Relaxed structures from a DFT study of interstitial H near the interface of GeO2 on Ge(001)

They can include metastable forms and reference structures, such as a clean host or a free molecule. Learned potentials proposed many of the starting structures, and made any amorphous part.

A periodic cell (Ge248H13O126, charge -1), relaxed in HSE06:
387
Lattice="11.3532 11.3532 0 -11.3532 11.3532 0 0.4811 -0.3806 28.5721" pbc="T T T"
O -3.1 13.298 0.042
O -7.761 14.687 0.012
H 4.277 9.299 0.057
H -7.063 9.363 0.112
H -8.453 14.016 0.18
O 5.011 16.172 0.153
O 5.051 5.538 0.527
O -5.508 11.867 0.557
O 5.77 11.909 0.596
O -2.765 8.219 0.831
O 3.151 14.181 0.874
O -2.67 19.686 0.869
H -0.2 16.788 1.032
H -0.191 5.354 1.075
Ge 2.005 7.396 1.319
Ge -4.141 12.692 1.341
Ge 7.177 12.716 1.341
Ge 2.02 18.815 1.311
Ge -1.523 20.974 1.337
Ge -1.587 9.456 1.367
Ge -10.407 11.964 1.391
Ge -7.053 15.536 1.359
Ge 3.843 9.14 1.501
Ge 1.959 13.004 1.472
Ge 4.261 15.391 1.55
Ge -1.162 4.287 1.597
Ge -7.52 9.22 1.55
Ge -1.179 15.735 1.556
Ge -3.905 7.105 1.681
Ge -3.791 18.558 1.659
Ge 0.194 2.601 2.73
Ge 0.179 8.361 2.699
Ge -8.441 11.207 2.722
Ge -2.763 11.173 2.69
Ge 3.037 11.156 2.722
Ge 8.595 11.237 2.709
Ge -5.514 14.17 2.734
Ge 0.206 19.801 2.683
Ge 2.868 5.559 2.757
Ge 5.738 8.33 2.843
Ge 0.156 14.101 2.771
Ge 2.911 17.003 2.766
Ge -5.632 8.363 2.865
Ge 5.885 14.134 2.862
Ge -2.623 5.564 3.038
Ge -2.624 16.959 3.05
Ge -6.92 12.624 4.09
Ge -1.296 12.605 4.101
Ge 1.481 4.124 4.177
Ge 4.373 6.864 4.234
Ge -9.809 9.842 4.23
Ge -4.188 9.851 4.195
Ge 1.505 9.861 4.163
Ge 7.161 9.855 4.169
Ge 4.468 12.592 4.176
Ge 10.031 12.651 4.16
Ge 1.528 15.55 4.204
Ge -4.111 4.154 4.343
Ge -1.162 7.013 4.293
Ge -4.146 15.504 4.27
Ge 4.382 18.265 4.289
Ge -1.141 18.415 4.266
Ge -8.359 14.066 5.523
Ge 2.999 14.073 5.543
Ge -2.698 8.442 5.584
Ge 2.955 8.39 5.569
Ge 0.097 11.244 5.603
Ge -5.544 11.281 5.627
Ge -2.68 14.041 5.582
Ge 2.951 19.744 5.64
Ge -2.697 19.808 5.575
Ge 0.078 22.586 5.611
Ge 0.18 5.542 5.691
Ge 5.836 11.239 5.676
Ge 8.672 14.037 5.664
Ge -5.565 16.882 5.697
Ge 0.184 16.943 5.696
Ge 5.792 16.893 5.719
Ge -4.102 7.014 7.022
Ge -6.959 9.83 7.02
Ge -1.307 9.836 7.048
Ge 4.381 9.796 7.016
Ge -9.805 12.671 6.964
Ge -4.093 12.655 7.044
Ge 1.551 12.678 6.972
Ge -1.278 15.485 7.017
Ge -4.104 18.362 6.998
Ge -1.272 4.131 7.063
Ge 1.59 6.981 7.064
Ge 10.04 9.834 7.061
Ge 7.251 12.649 7.09
Ge -6.985 15.441 7.054
Ge 4.376 15.448 7.073
Ge 1.593 18.332 7.112
Ge -2.703 5.58 8.432
Ge -5.522 8.421 8.447
Ge 0.13 8.398 8.443
Ge 5.828 8.4 8.443
Ge 2.96 11.248 8.396
Ge -8.396 11.257 8.402
Ge 0.157 14.078 8.438
Ge -2.703 16.927 8.409
Ge 0.171 2.716 8.453
Ge 2.995 5.55 8.484
Ge -2.696 11.25 8.492
Ge 8.657 11.239 8.516
Ge -5.526 14.06 8.457
Ge 5.817 14.058 8.483
Ge 2.994 16.893 8.51
Ge 0.119 19.752 8.463
Ge -4.114 4.172 9.849
Ge -9.784 9.827 9.832
Ge 1.567 9.826 9.827
Ge -6.976 12.648 9.843
Ge -4.112 15.523 9.834
Ge -1.242 1.311 9.892
Ge 1.565 4.131 9.897
Ge -6.917 6.985 9.88
Ge -1.293 6.979 9.867
Ge 4.432 6.976 9.878
Ge -4.124 9.826 9.9
Ge 7.219 9.814 9.904
Ge 4.366 12.64 9.854
Ge -1.246 12.666 9.881
Ge 1.557 15.472 9.905
Ge -1.3 18.319 9.866
Ge -2.669 14.137 11.244
Ge 0.183 -0.137 11.284
Ge 3.007 2.712 11.309
Ge -2.669 2.783 11.252
Ge 5.833 5.543 11.297
Ge 0.128 5.562 11.284
Ge -8.351 8.431 11.26
Ge -2.699 8.394 11.309
Ge 3.001 8.432 11.255
Ge 8.647 8.382 11.307
Ge -5.591 11.239 11.282
Ge 0.18 11.22 11.278
Ge 5.758 11.233 11.286
Ge 2.995 14.054 11.321
Ge 0.125 16.91 11.287
Ge 5.831 16.903 11.305
Ge 1.578 7.001 12.631
Ge -4.161 12.74 12.572
Ge 7.188 12.738 12.573
Ge 1.581 18.348 12.634
Ge 1.616 1.249 12.715
Ge 4.416 4.144 12.738
Ge -1.266 4.157 12.742
Ge -4.129 6.97 12.727
Ge 7.22 6.962 12.727
Ge -1.229 9.803 12.691
Ge 10.122 9.793 12.686
Ge 1.608 12.594 12.729
Ge -1.267 15.506 12.742
Ge 4.409 15.497 12.738
Ge -6.985 9.833 12.761
Ge 4.361 9.831 12.764
Ge -2.736 11.318 13.891
Ge 8.615 11.31 13.884
Ge 0.208 2.681 14.078
Ge 2.955 5.602 14.083
Ge -5.583 8.371 14.146
Ge 0.228 8.376 14.125
Ge 5.763 8.366 14.14
Ge 0.205 14.037 14.088
Ge -5.505 14.064 14.143
Ge 5.841 14.066 14.143
Ge 2.956 16.951 14.096
Ge 0.227 19.723 14.122
Ge -2.691 5.597 14.159
Ge -2.693 16.944 14.158
Ge -8.37 11.236 14.27
Ge 2.978 11.227 14.283
Ge -4.055 9.864 15.314
Ge 7.289 9.861 15.305
Ge -1.305 12.611 15.374
Ge 10.053 12.6 15.364
Ge 1.611 4.12 15.483
Ge -1.19 6.967 15.549
Ge 1.608 15.472 15.501
Ge -1.192 18.313 15.547
Ge -4.105 4.159 15.561
Ge 4.259 7.027 15.61
Ge -6.841 12.614 15.642
Ge 4.505 12.62 15.646
Ge -4.105 15.511 15.564
Ge 4.268 18.379 15.617
Ge 1.543 9.765 15.726
Ge 1.547 21.126 15.705
Ge 9.147 8.939 16.55
Ge -2.191 8.952 16.562
Ge -0.468 10.78 16.717
Ge 10.877 10.756 16.703
Ge -2.414 2.878 16.78
Ge -2.417 14.241 16.797
Ge 3.327 3.037 16.898
Ge -0.017 5.268 16.877
Ge 5.627 5.458 16.865
Ge -5.331 11.138 16.904
Ge 6.014 11.136 16.895
Ge 3.326 14.392 16.92
Ge -0.021 16.625 16.89
Ge 5.639 16.812 16.882
O -1.263 4.093 17.296
Ge 2.944 8.388 17.281
O -1.27 15.457 17.323
Ge 2.95 19.765 17.264
O 4.484 4.25 17.497
O 4.485 15.61 17.503
H -4.437 11.993 17.802
H 6.911 11.983 17.797
H 0.579 5.637 18.215
O -4.946 6.401 18.181
O 6.381 6.425 18.153
O -2.912 8.799 18.181
O 8.416 8.796 18.166
H 0.576 17.006 18.226
O -0.519 11.513 18.346
O 10.829 11.458 18.339
O -2.892 13.526 18.348
O 8.473 13.509 18.331
O 2.548 2.435 18.365
Ge -6.643 9.716 18.391
Ge 4.691 9.731 18.385
O 2.561 13.811 18.405
O 2.071 18.816 18.548
O 2.117 7.389 18.57
O -7.392 11.046 19.279
O 3.973 11.076 19.281
O -0.651 7.464 19.355
O -0.675 18.851 19.362
O -5.826 8.711 19.607
O 5.528 8.74 19.597
O 1.131 9.69 19.578
O 6.747 15.233 19.565
O -4.586 15.288 19.575
Ge -4.964 7.203 19.736
Ge 6.353 7.212 19.713
Ge -2.119 8.384 19.671
Ge -2.166 19.738 19.667
Ge 0.987 7.967 19.787
Ge -3.097 14.387 19.84
Ge 8.262 14.375 19.82
Ge 0.963 19.343 19.802
O 1.091 21.079 19.788
Ge -0.211 10.766 19.881
Ge 11.053 10.778 19.916
Ge 2.608 2.933 20.032
Ge 2.651 14.317 20.069
O -1.721 4.026 20.169
O -1.698 15.347 20.22
O 3.86 4.114 20.267
O 3.868 15.542 20.282
O 1.121 3.748 20.388
O 7.949 7.441 20.426
O -3.371 7.469 20.444
O -1.577 9.837 20.488
O 9.683 9.842 20.499
O 1.139 15.064 20.471
Ge -5.851 15.771 20.7
Ge 5.526 15.754 20.721
O 0.073 0.748 20.942
O -5.67 6.123 20.928
O 5.594 6.145 20.881
Ge -7.385 11.575 20.926
Ge 4.029 11.582 20.933
O 0.328 11.99 20.957
O -8.522 12.883 21.036
O 2.987 12.959 21.099
O -3.336 13.279 21.16
O 8.077 13.28 21.162
Ge -0.369 3.93 21.262
O 5.664 12.031 21.346
O -5.778 12.113 21.329
Ge -0.366 15.184 21.331
O 1.295 18.816 21.428
O 1.266 7.639 21.477
O -7.809 10.23 21.933
O 3.543 10.247 21.929
O -0.391 5.473 22.016
Ge -4.796 13.308 22.119
Ge 6.617 13.261 22.119
O -5.469 14.921 22.174
O 5.901 14.856 22.17
O -0.385 16.662 22.212
O -0.656 13.963 22.53
Ge -0.146 1.138 22.624
O -0.607 2.811 22.564
O -5.647 8.392 22.599
O 5.695 8.406 22.578
Ge 0.055 12.38 22.633
Ge 0.475 6.751 22.775
Ge 0.491 18.032 22.773
Ge -6.878 9.502 23.207
Ge 4.461 9.504 23.205
O 9.983 11.46 23.249
O -0.988 11.165 23.26
O 1.259 0.981 23.64
O 3.364 2.862 23.562
O -0.859 7.529 23.64
O 1.471 12.423 23.641
O -0.841 18.896 23.553
O -3.606 6.407 23.694
O 3.415 14.418 23.716
O -3.607 17.824 23.712
O 1.772 6.264 23.839
Ge -5.184 7.175 23.791
Ge 6.149 7.198 23.785
O -4.396 12.945 23.753
O 7.025 12.886 23.754
O 1.774 17.627 23.883
H 3.916 3.523 23.989
O 4.721 6.163 23.995
O 4.722 17.514 24.025
O 3.283 8.631 24.15
O -6.233 10.829 24.128
O 5.101 10.835 24.134
O -8.059 8.644 24.162
H 3.96 15.067 24.17
O -3.335 10.415 24.433
Ge 2.113 2.191 24.564
Ge -2.071 6.669 24.601
Ge 3.223 6.937 24.569
Ge -4.706 11.47 24.619
Ge 2.135 13.693 24.635
Ge -2.066 18.147 24.58
Ge 3.231 18.308 24.588
O 7.988 10.401 24.725
Ge 6.61 11.477 24.681
Ge -1.743 11.065 24.836
Ge 9.592 11.13 24.923
O 0.881 14.871 24.904
O 1.034 3.48 24.991
O -1.264 5.182 25.048
O -5.206 8.246 25.18
O 6.078 8.296 25.153
O -1.344 16.684 25.203
O -0.608 21.289 25.446
H -1.77 12.395 25.564
O -1.014 9.782 25.742
H 9.569 12.357 25.81
O -8.465 12.704 25.866
O -2.513 19.211 25.908
Ge -0.112 4.279 26.011
Ge -0.152 15.697 26.021
O -2.571 7.512 26.054
O 2.822 12.974 26.067
O 3.095 6.658 26.286
O -4.732 11.961 26.29
O 6.401 12.048 26.315
O 3.081 18.066 26.308
O 1.608 10.367 26.402
Ge 7.192 8.113 26.466
Ge -4.192 7.956 26.555
O -0.985 3.005 26.838
O -1.056 14.428 26.82
O 0.571 7.802 26.873
Ge 0.194 9.491 26.932
O -9.569 10.144 26.881
O 0.459 19.104 26.912
Ge 0.186 20.818 26.904
O 6.676 6.575 27.08
Ge -8.532 11.51 27.111
Ge 2.648 11.576 27.08
O 0.799 5.155 27.22
O 0.863 16.479 27.213
O -4.95 6.576 27.284
O -7 10.695 27.285
Ge 1.75 6.628 27.44
O 4.172 10.79 27.433
O -4.332 9.399 27.516
O 6.88 9.47 27.511
Ge -5.291 10.88 27.531
Ge 1.732 18.005 27.452
Ge 5.91 10.952 27.57
O -3.235 4.343 27.694
O -3.467 15.471 27.867
Ge -2.004 3.221 28.262
O 10.616 9.945 28.301
Ge -2.03 14.544 28.279
Ge -4.256 16.928 28.443
Ge -4.409 5.399 28.463
O -0.419 9.881 28.52
O 1.791 12.03 28.525
O -9.052 12.37 28.534
O 8.572 13.014 28.559
